Simulation summary

When a neutral Al vacancy (site 2 of 2) in InAl2Sb3 (P3m1) (24-atom cell) is calculated with DFT-PBE, the mean outward shift of the defect site's first shell of neighbours is -0.219 Å and the largest shift of a host atom is 0.305 Å.
When a neutral Ga-site vacancy in GaNbC₂ (P6₃mc, No. 186) (32-atom host supercell) is calculated with DFT-PBEsol, the mean outward shift of the defect site's first shell of neighbours is 0.132 Å and the largest shift of a host atom is 0.196 Å.
We ran DFT-PBEsol on a neutral B-site vacancy in AlBN₂ (P3m1, No. 156) (36-atom supercell at -1.6% (0001) epitaxial strain) and found that its mean outward shift of the defect site's first shell of neighbours is 0.275 Å and its largest shift of a host atom is 0.370 Å.
We ran DFT-PBE on a neutral N-site vacancy (site 8 of 8) in Ge₂SiN₄ (Pm, No. 6) (42-atom host supercell) and found that its mean outward shift of the defect site's first shell of neighbours is -0.060 Å and its largest shift of a host atom is 0.329 Å.
We ran DFT-PBE on a neutral Cd-on-Zn antisite defect (site 1 of 2) in Mg₃CdZn₂O₆ (Cm, No. 8) (36-atom host supercell) and found that its mean outward shift of the defect site's first shell of neighbours is 0.178 Å and its largest shift of a host atom is 0.203 Å.
When a neutral C-on-Si antisite defect (site 2 of 2) in 4H-SiC (P6₃mc, No. 186) (32-atom host supercell) is calculated with DFT-PBE, the mean outward shift of the defect site's first shell of neighbours is -0.181 Å and the largest shift of a host atom is 0.210 Å.
We ran DFT-PBEsol on a neutral Ti-on-Zr antisite defect in Sr₂ZrTiO₆ (I4/m, No. 87) (40-atom host supercell) and found that its mean outward shift of the defect site's first shell of neighbours is -0.090 Å and its largest shift of a host atom is 0.134 Å.
When a neutral Mn-on-Si antisite in MnNi2Si (Fm-3m) (32-atom cell) is calculated with DFT-PBEsol, the mean outward shift of the defect site's first shell of neighbours is 0.048 Å and the largest shift of a host atom is 0.048 Å.
We ran DFT-PBEsol on a neutral Zn-site vacancy (site 2 of 2) in MgCd₃Zn₂Te₆ (P3m1, No. 156) (36-atom host supercell) and found that its mean outward shift of the defect site's first shell of neighbours is -0.076 Å and its largest shift of a host atom is 0.439 Å.
We ran DFT-PBE on a neutral B-site vacancy in calcite-type GaBO₃ (40-atom host supercell) and found that its mean outward shift of the defect site's first shell of neighbours is 0.068 Å and its largest shift of a host atom is 0.068 Å.
We ran rev-vdW-DF2 on a neutral vanadium-site vacancy in CrVSe₂Te₂ (P-6m2, No. 187) (24-atom host supercell) (remark: doubtful) and found that its mean outward shift of the defect site's first shell of neighbours is -0.009 Å and its largest shift of a host atom is 0.046 Å.
We ran rev-vdW-DF2 on a neutral Te-site vacancy (next to 3 Ta) in TaWTe₄ (P-6m2, No. 187) (24-atom host supercell) and found that its mean outward shift of the defect site's first shell of neighbours is -0.219 Å and its largest shift of a host atom is 0.274 Å.